At the r²SCAN level, the neutral manganese vacancy in spinel manganese thiochromite [Fd-3m] (Mn-rich limit) shows a formation energy of 3.65 eV. At the r2SCAN+rVV10 level, the neutral titanium vacancy in 1T-titanium(IV) telluride [P-3m1] (Ti-rich limit) shows a formation energy of 3.95 eV. According to r²SCAN, the neutral palladium vacancy in ZrNiAl-type YPdAl (under Pd-rich growth conditions, lattice site 2d (1/3, 2/3, 0.5)) has a formation energy of 2.31 eV. At the r²SCAN level, a neutral Al vacancy in YIrAl [Pnma] (Al-rich) shows a formation energy of 2.67 eV. At the r2SCAN+rVV10 level, the neutral indium vacancy in In2AlAs3 [I-4m2] (In-rich limit) (remark: ends as As on In's site beside a vacancy of As) shows a formation energy of 3.36 eV. At the r²SCAN level, the neutral oxygen vacancy in neodymium oxyselenide [P-3m1] (O-rich limit) shows a formation energy of 6.42 eV. According to r²SCAN, the neutral copper vacancy in wurtzstannite Cu2HgGeS4 (Cu-rich limit) has a formation energy of 0.54 eV. At the r²SCAN level, a neutral Fe vacancy in Fe4CoGa2 [R-3m] (site 6c at 0 0 0.43, Fe-rich) shows a formation energy of 0.77 eV. According to r²SCAN, the neutral iron vacancy in MnFeGe [P-3m1] (Fe-rich limit) has a formation energy of -0.24 eV. According to r²SCAN, the neutral copper vacancy in Cu2Au6Al [Fmmm] (Cu-rich limit) has a formation energy of 0.36 eV. According to r²SCAN, the neutral sodium vacancy in Na4Ag2BiP [Amm2] (Wyckoff 4d, x = 0, y = 0.17, z = 0, sodium-rich growth conditions) has a formation energy of 1.58 eV. According to r²SCAN, the neutral germanium vacancy in BaPdGe3 [I4mm] (4b lattice site, (x, y, z) = (0, 0.5, 0.25), Ge-rich chemical potential limit) has a formation energy of 0.96 eV. According to r²SCAN, the neutral copper vacancy in delafossite copper aluminum dioxide [R-3m] (Cu-rich limit) has a formation energy of 1.14 eV. At the r²SCAN level, the neutral oxygen vacancy in BaHf(PO4)2 [C2/m] (O-rich chemical potentials, position 4i, (x, y, z) = (0.31, 0, 0.9)) shows a formation energy of 4.66 eV. According to r²SCAN, the neutral aluminum vacancy in caesium tetrafluoroaluminate [P-62m] (Al-rich limit) has a formation energy of 17.32 eV. According to r²SCAN, the neutral indium vacancy in Sr5In3 [I4/mcm] (Wyckoff position 8h (0.39, 0.89, 0), in the In-rich limit) has a formation energy of 1.18 eV.